{"formula": "ilmenite-type TiZnO₃", "xc": "MPB, on r2SCAN with the gap of HSE06", "shortest wavelength at which a waveguide's dispersion is anomalous [nm]": 598}
{"formula": "orthorhombic AlY₃O₆", "sg": "Cmc2₁, no. 36", "xc": "MPB, on r2SCAN with the gap of HSE06", "shortest wavelength at which a waveguide's dispersion is anomalous [nm]": 567}
{"formula": "tetragonal double perovskite GaSr₂SbO₆", "xc": "MPB, on r2SCAN with the gap of HSE06", "shortest wavelength at which a waveguide's dispersion is anomalous [nm]": 649}
{"formula": "alpha-quartz GeO₂", "sg": "P3₂21, no. 154", "xc": "MPB, on r2SCAN with the gap of HSE06", "shortest wavelength at which a waveguide's dispersion is anomalous [nm]": 683}
{"formula": "rhombohedral BiAlB₂O₆", "sg": "R-3, no. 148", "xc": "MPB, on r2SCAN with the gap of HSE06", "shortest wavelength at which a waveguide's dispersion is anomalous [nm]": 626}
{"formula": "Ba3SrNb2O9", "sg": "P63/m", "xc": "MPB, on r2SCAN with the gap of HSE06", "shortest wavelength at which a waveguide's dispersion is anomalous [nm]": 619}
{"formula": "monoclinic HgTeO₄", "sg": "P2/c, no. 13", "xc": "MPB, on r2SCAN with the gap of HSE06", "shortest wavelength at which a waveguide's dispersion is anomalous [nm]": 680}
{"formula": "trigonal TiLaSbO₆", "sg": "P312, no. 149", "xc": "MPB, on r2SCAN with the gap of HSE06", "shortest wavelength at which a waveguide's dispersion is anomalous [nm]": 634}
{"formula": "scheelite WSrO₄", "case": "gap: G0W0", "xc": "MPB, on r2SCAN with the gap of G0W0@r2SCAN", "shortest wavelength at which a waveguide's dispersion is anomalous [nm]": 560}
{"formula": "monoclinic NbAlO₄", "sg": "P2/c, no. 13", "xc": "MPB, on r2SCAN with the gap of HSE06", "shortest wavelength at which a waveguide's dispersion is anomalous [nm]": 598}
{"formula": "monoclinic Cd₂MgTe₃", "sg": "Cc, no. 9", "case": "gap: G0W0", "xc": "MPB, on r2SCAN with the gap of G0W0@r2SCAN", "shortest wavelength at which a waveguide's dispersion is anomalous [nm]": 837}
{"formula": "KSbB2O6", "sg": "Cc", "xc": "MPB, on r2SCAN with the gap of HSE06", "shortest wavelength at which a waveguide's dispersion is anomalous [nm]": 649}
{"formula": "tetragonal SnZn₂O₄", "sg": "P4₁22, no. 91", "xc": "MPB, on r2SCAN with the gap of HSE06", "shortest wavelength at which a waveguide's dispersion is anomalous [nm]": 679}
{"formula": "LaSiBO₅ stillwellite", "sg": "P3₁, no. 144", "xc": "MPB, on r2SCAN with the gap of HSE06", "shortest wavelength at which a waveguide's dispersion is anomalous [nm]": 529}
{"formula": "monoclinic NbAlCa₂O₆", "sg": "P2₁/c, no. 14", "xc": "MPB, on r2SCAN with the gap of HSE06", "shortest wavelength at which a waveguide's dispersion is anomalous [nm]": 622}
{"formula": "Pb3ZrTi2O9", "sg": "Pmm2", "xc": "MPB, on r2SCAN with the gap of HSE06", "shortest wavelength at which a waveguide's dispersion is anomalous [nm]": 614}
{"formula": "monoclinic Ca₅Ge₂N₆", "sg": "C2/c, no. 15", "xc": "MPB, on r2SCAN with the gap of HSE06", "shortest wavelength at which a waveguide's dispersion is anomalous [nm]": 728}
{"formula": "cubic GeSi₇", "sg": "P-43m, no. 215", "xc": "MPB, on r2SCAN with the gap of HSE06", "remark": "the shortest wavelength that was tried", "shortest wavelength at which a waveguide's dispersion is anomalous [nm]": 1433}
{"formula": "monoclinic TaLaN₃", "sg": "P2₁/c, no. 14", "case": "gap: G0W0", "xc": "MPB, on r2SCAN with the gap of G0W0@r2SCAN", "remark": "the shortest wavelength that was tried", "shortest wavelength at which a waveguide's dispersion is anomalous [nm]": 1111}
{"formula": "monoclinic NbLa₂KO₆", "sg": "C2/m, no. 12", "case": "gap: G0W0", "xc": "MPB, on r2SCAN with the gap of G0W0@r2SCAN", "shortest wavelength at which a waveguide's dispersion is anomalous [nm]": 584}
{"formula": "rhombohedral Sc₂GeTe₄", "sg": "R-3m, no. 166", "xc": "MPB, on r2SCAN with the gap of HSE06", "remark": "the shortest wavelength that was tried", "shortest wavelength at which a waveguide's dispersion is anomalous [nm]": 1031}
{"formula": "Ca4Nb2O9", "sg": "P21/c", "xc": "MPB, on r2SCAN with the gap of HSE06", "shortest wavelength at which a waveguide's dispersion is anomalous [nm]": 632}
{"formula": "orthorhombic Hf₂Sr₃O₇", "sg": "Cmcm, no. 63", "xc": "MPB, on r2SCAN with the gap of HSE06", "shortest wavelength at which a waveguide's dispersion is anomalous [nm]": 585}
{"formula": "CuSbS2", "sg": "Pnma", "xc": "MPB, on r2SCAN with the gap of HSE06", "remark": "the shortest wavelength that was tried", "shortest wavelength at which a waveguide's dispersion is anomalous [nm]": 801}
{"formula": "Ba2CdS3", "sg": "Pnma", "case": "gap: G0W0", "xc": "MPB, on r2SCAN+rVV10 with the gap of G0W0@r2SCAN", "shortest wavelength at which a waveguide's dispersion is anomalous [nm]": 689}
{"formula": "geikielite (TiMgO₃)", "sg": "R-3, no. 148", "xc": "MPB, on r2SCAN with the gap of HSE06", "shortest wavelength at which a waveguide's dispersion is anomalous [nm]": 628}
{"formula": "tetragonal Ba₄KSb₃O", "sg": "I4/mcm, no. 140", "xc": "MPB, on r2SCAN with the gap of HSE06", "shortest wavelength at which a waveguide's dispersion is anomalous [nm]": 1015}
{"formula": "orthorhombic TaZn₂N₃", "sg": "Cmc2₁, no. 36", "case": "gap: G0W0", "xc": "MPB, on r2SCAN with the gap of G0W0@r2SCAN", "shortest wavelength at which a waveguide's dispersion is anomalous [nm]": 585}
{"formula": "orthorhombic La₂Ca₂O₅", "sg": "Cmce, no. 64", "xc": "MPB, on r2SCAN with the gap of HSE06", "shortest wavelength at which a waveguide's dispersion is anomalous [nm]": 590}
{"formula": "BiNbO4", "sg": "P-1", "xc": "MPB, on r2SCAN with the gap of HSE06", "shortest wavelength at which a waveguide's dispersion is anomalous [nm]": 627}
{"formula": "monoclinic MoNa₃N₃", "sg": "Cc, no. 9", "xc": "MPB, on r2SCAN with the gap of HSE06", "shortest wavelength at which a waveguide's dispersion is anomalous [nm]": 838}
{"formula": "tetragonal La₂O₂Te", "sg": "I4/mmm, no. 139", "xc": "MPB, on r2SCAN with the gap of HSE06", "shortest wavelength at which a waveguide's dispersion is anomalous [nm]": 768}